Calculated properties

At the ωB97M-V//ωB97X-D3(BJ) level, gaseous GaMe(NHtBu) (name: (tert-butylamido)(methyl)gallium) shows a Ga 4s share of the extra electron's orbital in the relaxed anion of 33 %, a Ga 4p share of the extra electron's orbital in the relaxed anion of 32 %, a C 2p share of the extra electron's orbital in the relaxed anion of 15 %, a H 1s share of the extra electron's orbital in the relaxed anion of 5 %, a share of the extra electron's orbital in the relaxed anion that lies outside the free atoms' occupied shells of 6 % and a root-mean-square radius of the extra electron's orbital in the relaxed anion of 2.1 Å.